First-principles data

compound & symmetry & system & functional & remark & result \\
\hline
cubic LiZrRhPb & F-43m & germanium atom occupying a lead lattice site (Ge_Pb), 1 in 8 & vdW-DF2 & - & calculated widest gap near the Fermi level 1.102 eV; calculated gap between filled and empty levels 1.102 eV \\
tetragonal BaCaGa & P4/nmm & - & MACE-MPA-0 (machine-learned potential) & - & formation energy -0.30 eV per atom \\
monoclinic Hf3TiS5Se3 & Cm & antimony atom occupying a selenium lattice site (Sb_Se) (next to 2 Hf and 1 Ti), 1 in 9 & HSE06+D3(BJ) & doubtful: it includes the strain energy of another functional's geometry & substitution energy 3.02 eV \\
GdS2 & P21/c & - & HISS & - & magnetic moment 2.33 μB per atom \\
tetragonal EuCuGa3 (100) & I4mm & 6.3 Å film & PET-OMat-S (machine-learned potential) & not the ground state & surface energy 0.82 J/m² \\
TaNbCrRu & - & thin film exposing the (110) face, about 11 Å thick & SG4 & - & work function 4.52 eV \\
Hf2ZrTiN2 & Amm2 & (010) surface, 15.0 Å film & PBEsol & - & density of states within about 0.2 eV of the Fermi level 0.708 states/eV per atom \\
NbCuSn & Pnma & - & r2SCAN & - & lattice constant a 6.645 Å; lattice constant b 3.910 Å; lattice constant c 7.894 Å; density 8.913 g/cm³; mean distance to the nearest neighbour 2.589 Å; shortest distance between two atoms 2.487 Å \\
tetragonal Hf4CuZn & P4/mcc & neutral hafnium on the copper site (Hf_Cu), 24-atom cell, from the pure elements & BLYP & doubtful: it includes the strain energy of another functional's geometry & formation energy 1.48 eV \\
monoclinic Ag2AuGaF6 (010) & C2/m & 12.8 Å film & r2SCAN & - & ionization energy 6.62 eV \\
CdS & R3m & Se substituting for S (site 3 of 3), 1 in 12 & PBEsol & - & substitution energy 0.20 eV \\
monoclinic PbGe8C & Cm & - & HSE06 & - & calculated band gap 0.00 eV \\
monoclinic CuSnBiSe3 (010) & P2_1/m & 8.1 Å film & HSE06 & - & calculated smallest direct gap 1.220 eV \\
tetragonal Rb2CdF2Cl2 (100) & I4/mmm & 11.4 Å film & HISS & - & ionization energy 7.50 eV \\
AsP & - & sheet & r²SCAN+D3(BJ) & - & electron affinity 3.95 eV \\
tetragonal Co8Cu (001) & I4/mmm & 7.0 Å film & HSE06 & doubtful: the k-mesh, or the interpolation on it, may be too coarse & work function 4.15 eV \\
InGa3Se4 & Cm & sheet, 2 layers & r²SCAN+D3(BJ) & doubtful & electron affinity 4.09 eV \\
orthorhombic SrMg2O3 (010) & Immm & 6.2 Å film & HSE06 & - & ionization energy 4.83 eV \\
hexagonal MnPd3 & P6_3/mmc & neutral palladium vacancy (V_Pd), 24-atom cell, Mn-rich & PBEsol & - & formation energy 1.41 eV \\
hexagonal Zr3Ti3Sn2Pb & P-62m & - & LDA & doubtful: it includes the strain energy of another functional's geometry & formation energy -0.41 eV per atom \\
monoclinic Ta2Nb4As3P3 & C2 & neutral phosphorus on the niobium site (P_Nb) (site 3 of 3), 36-atom cell, from the pure elements & HSE06 & doubtful: it includes the strain energy of another functional's geometry & formation energy 4.43 eV \\
Mo5Ag & C2/m & neutral Mo vacancy (site 2 of 3), 36-atom cell, Ag-rich & PBEsol & - & formation energy 3.04 eV \\
Sc2SeSTe & Cm & - & TM & - & hole mass (harmonic mean over directions) 0.485 m_e \\
Y2AuZn3Ga4 & P-4m2 & neutral Ga vacancy (site 3 of 3), 30-atom cell & r2SCAN & - & mean outward shift of the defect site's first shell of neighbours -0.530 Å; largest shift of a host atom 2.009 Å \\
tetragonal Li4La3SbO8 & I4mm & - & HSE06 & - & electron effective mass 0.61 electron masses \\
WCrFeAl & F-43m & (110) surface, 4.1 Å film & HSEsol & - & magnetic moment 1.10 μB per atom \\
orthorhombic ZrIr6Al5 (010) & Cmmm & 6.3 Å film & PBEsol & - & density of states within about 0.2 eV of the Fermi level 0.779 states/eV per atom \\
orthorhombic Ti5Nb (010) & Amm2 & 9.8 Å film & PBEsol & - & surface energy 2.01 J/m² \\
orthorhombic CuGeO3 & Pmma & magnesium atom occupying a copper lattice site (Mg_Cu), 25% Mg & r²SCAN+D3(BJ) & not the ground state & net spin moment of the cell 3 μB; largest spin moment on one atom 0.717 μB \\
monoclinic Sr3Al2Si2 & C2/m & tin atom occupying an aluminum lattice site (Sn_Al), 1 in 10 & r²SCAN+SOC & - & density of states within about 0.4 eV of the Fermi level 0.304 states/eV per atom \\
rhombohedral InCrO2 (11-20) & R-3m & 6.0 Å film & r2SCAN & - & electron affinity 3.91 eV \\
cubic Fe11Si5 & Pm-3m & - & WC & - & density of states within about 0.4 eV of the Fermi level 0.779 states/eV per atom; spin polarisation near the Fermi level 40.76 %; largest spin moment on one atom 2.479 μB \\